DFT results

When MgCuAgGeO4 (I-4) is calculated with LDA, the V/N is 12 Å^3/atom.
We ran EAM (force field) on the (110) facet of ordered Zr$_{0.2}$Ti$_{0.8}$ (I4/m) (slab thickness = 13.9 Å) and found that its specific surface energy is 1.5 J/m².
We ran BLYP+D3 on a neutral O vacancy in Sr2TlSbO6 (R-3) (30-atom cell, from the pure elements) (remark: doubtful: it includes the strain energy of another functional's geometry) and found that its defect formation enthalpy ΔH$_{f}$ is 2.0 eV.
When the Ti-Ag-Au-Zn compound Ti$_{2}$AgAuZn$_{4}$ (P4/mmm) is calculated with r²SCAN, the near-Fermi-level density of states (DOS, window half-width ≈ 0.4 eV) is 0.835 states/eV per atom.
When lead replacing aluminum (next to 6 Al and 6 Cr) in HfCrAlC (hafnium chromium aluminum carbide) (P$\bar{6}$m2) (on 1 of 8 sublattice sites) is calculated with r²SCAN, the near-Fermi-level density of states (DOS, window half-width ≈ 0.4 eV) is 0.347 states/eV per atom, the spin polarization P close to the Fermi level is 15.73 %, the total magnetization of the cell is 15.4 μ_B and the max. atomic spin moment m$_{s}$ is 2.040 μ_B.
We ran PET-OMat-S (machine-learned potential) on the (001) facet of Au-Cu-In compound Au$_{6}$Cu$_{5}$In (P2/m) (slab thickness = 19.9 Å) and found that its specific surface energy is 1.0 J/m².
We ran LDA on the (001) facet of NbGe (niobium germanide) (P2$_{1}$3) (slab thickness = 12.7 Å) and found that its electron work function is 4.4 eV.
When the (11$\bar{2}$0) facet of Ba-Sr-Ir compound Ba$_{8}$Sr$_{6}$Ir (R$\bar{3}$) (slab thickness = 11.4 Å) is calculated with PBEsol, the electron work function is 2.5 eV.